Calculated properties

Formula; Symmetry; System; Method; Result
15R-ZnS; R3m; +3.6% uniaxial strain along [11-20]; Stillinger-Weber (force field); "elastic strain energy 5.095 meV/atom; uniaxial stress (tension positive) 2.641 GPa"
Cu2CdSnSe3Te; Cm; -1.5% biaxial strain in the (010) plane; DFT (LDA); "elastic strain energy 3.660 meV/atom; average in-plane normal stress (+ tensile, − compressive) -1.551 GPa"